{"formula": "PtIn2", "sg": "Fm-3m", "xc": "the relaxation of a second structure type (r2SCAN)", "calculated rutile-phase KS band gap E_g^KS [eV]": 0.00}